* RP-structured Ba₅Zr₄O₁₃, stress-free, space group C2/c, the ideal Ruddlesden-Popper cell's axes a ≤ b: DFT-PBEsol (remark: not checked against measurements; its symmetry isn't settled) mean bond angle at the anions that join octahedra 173.4 degrees, largest deviation of a cell angle from 90° 0.1 degrees
* tetragonal Al₃Ru₂ (space group No. 139), unsupported (110) film with a thickness of 0.65 nm, made, 3 atomic layers: DFT-r2SCAN (remark: not checked against measurements) excess energy over the bulk crystal (0 K) 0.572 eV/atom, excess energy per nominal surface area (0 K) 2.21 J/m²